Calculated properties

[SOGGA] MgV2S4 [#12], on the lattice of MgV2Se4: density of states N(E) averaged over approximately E_F ± 0.2 eV = 0.557 states/eV per atom, near-E_F spin polarization = -10.38 %, highest spin moment of any atom = 0.151 μ_B
[optB86b-vdW] CdGeP2 [#115], on the lattice of ZnGeP2: density of states N(E) averaged over approximately E_F ± 0.2 eV = 0.036 states/eV per atom